First-principles data

r2SCAN predicts that CsNi3Sn4Ge in P6/mmm, #191 has a density of 6.33 g/cm³, an energy above competing phases of 71 meV/atom, a cohesive energy of 3.69 eV/atom and a states at Fermi level of 0.52 per eV per atom.
r2SCAN gives ScSeF in I4/m a density of 4.16 g/cm³ and a cohesive energy of 5.32 eV/atom.
PBE predicts that Y2Mg7S10 in C2/m, #12 has a density of 2.93 g/cm³ and a cohesive energy of 4.21 eV/atom.
r2SCAN+rVV10 gives MgAu8Sb in P4/m, #83 a density of 16.02 g/cm³, a cohesive energy of 3.63 eV/atom and a states at Fermi level of 0.29 per eV per atom.
PBE predicts that TaNbBN in Cmcm, #63 has a density of 11.19 g/cm³, a cohesive energy of 7.60 eV/atom and a states at Fermi level of 0.28 per eV per atom.
r2SCAN predicts that LiFeF3 in Cmc21, #36 has a density of 3.60 g/cm³, an energy above competing phases of 39 meV/atom and a cohesive energy of 4.44 eV/atom.
r2SCAN+U predicts that VTcCl4F2 in C2/m has a density of 3.24 g/cm³ and an energy above competing phases of 51 meV/atom.
r2SCAN predicts that LiLaTiO4 in I-4 has a density of 4.60 g/cm³, an energy above competing phases of 116 meV/atom and a cohesive energy of 6.30 eV/atom.